Crystal  Case  Theory  Remark  Result
shorted BaTiO3 FeCAP (P4mm phase, (001) orientation) with SrO-terminated SrRuO3(001) on both sides  25 cation planes thick, ending in TiO2, cubic perovskite SrRuO3 strained to fit the film, abrupt single-domain model, at the interface that the polarization points toward  r²SCAN+rVV10  not checked against measurements  distance from the film's outermost cations to the electrode's first plane 1.88 Å; buckling of the electrode's first plane 0.10 Å; Bader charge of the nearer half of the electrode 0.83 e/nm²; mean Bader charge of the film's outermost O -1.31 e; greatest height of the film's O beyond its outermost cations -0.07 Å
wurtzite AlN(0001) film sandwiched between Ti-terminated TiN(111) electrodes under short-circuit conditions  10 cation planes thick, rock-salt TiN strained to fit the film, abrupt single-domain model, at the interface that the polarization points away from  r²SCAN+rVV10  not checked against measurements  distance from the film's outermost cations to the electrode's first plane 2.62 Å; buckling of the electrode's first plane 0.00 Å; Bader charge of the nearer half of the electrode 5.34 e/nm²; mean Bader charge of the film's outermost N -2.27 e; greatest height of the film's N beyond its outermost cations 0.58 Å
wurtzite Al0.67Sc0.33N(0001) film sandwiched between Ti-terminated TiN(111) electrodes under short-circuit conditions  ordered-alloy slab of 8 cation planes, minority cations forming zigzag chains, NaCl-structure TiN strained to fit the slab, abrupt single-domain approximation, interface where the polarization points into the slab  r²SCAN+rVV10  not checked against measurements; the electrode is strained by up to 5.6%  distance from the film's outermost cations to the electrode's first plane 2.47 Å; buckling of the electrode's first plane 0.09 Å; Bader charge of the nearer half of the electrode 5.96 e/nm²; mean Bader charge of the film's outermost N -2.18 e; greatest height of the film's N beyond its outermost cations 0.86 Å
wurtzite AlN (0001) film sandwiched between short-circuited SrO-terminated SrRuO3(001) electrodes  8 cation planes thick, cubic perovskite SrRuO3 strained to fit the film, abrupt single-domain model, at the interface that the polarization points away from  r²SCAN+rVV10  not checked against measurements; an electrode reconstructed  distance from the film's outermost cations to the electrode's first plane 2.94 Å; buckling of the electrode's first plane 0.51 Å; Bader charge of the nearer half of the electrode 3.12 e/nm²; mean Bader charge of the film's outermost N -2.24 e; greatest height of the film's N beyond its outermost cations 0.60 Å
a shorted capacitor of polar (Pca21) Hf0.5Zr0.5O2 (001) between W(110) electrodes  8 cation planes thick, ordered alloy, bcc W strained to fit the film, abrupt single-domain model, polarization counted from cubic fluorite, with 1/2 O added and 1/2 H added for each outermost cation at its top interface, polarized away from the top interface, at the interface that the polarization points away from  r²SCAN+rVV10  not checked against measurements  distance from the film's outermost cations to the electrode's first plane 3.09 Å; buckling of the electrode's first plane 0.25 Å; Bader charge of the nearer half of the electrode 8.03 e/nm²; mean Bader charge of the film's outermost H -0.46 e; mean Bader charge of the film's outermost O -1.22 e; greatest height of the film's H beyond its outermost cations 2.07 Å
a shorted capacitor of tetragonal (P4mm) PbTiO3 (001) between Rh(001) electrodes  17 cation planes thick, ending in TiO2, fcc Rh strained to fit the film, abrupt single-domain model, at the interface that the polarization points toward  r²SCAN+rVV10  not checked against measurements  distance from the film's outermost cations to the electrode's first plane 1.89 Å; buckling of the electrode's first plane 0.00 Å; Bader charge of the nearer half of the electrode -0.41 e/nm²; mean Bader charge of the film's outermost O -1.18 e; greatest height of the film's O beyond its outermost cations -0.23 Å
slab of hexagonal wurtzite GaN(0001) in contact on both sides with the (0001) surface of short-circuited cobalt electrodes  8 cation planes thick, hcp Co strained to fit the film, abrupt single-domain model, at the interface that the polarization points away from  r²SCAN+rVV10  not checked against measurements; an electrode reconstructed  distance from the film's outermost cations to the electrode's first plane 2.56 Å; buckling of the electrode's first plane 0.12 Å; Bader charge of the nearer half of the electrode 3.87 e/nm²; mean magnetic moment in the electrode's first plane 1.87 μB; mean Bader charge of the film's outermost N -1.54 e; greatest height of the film's N beyond its outermost cations 0.71 Å
short-circuited Pt(111)/wurtzite Al0.67Sc0.33N(0001)/Pt(111) capacitor  12 cation planes thick, ordered alloy with zigzag chains of the rarer cation, fcc Pt strained to fit the film, abrupt single-domain model, at the interface that the polarization points toward  r²SCAN+rVV10  not checked against measurements  distance from the film's outermost cations to the electrode's first plane 2.41 Å; buckling of the electrode's first plane 0.08 Å; Bader charge of the nearer half of the electrode -5.27 e/nm²; mean Bader charge of the film's outermost N -2.18 e; greatest height of the film's N beyond its outermost cations -0.46 Å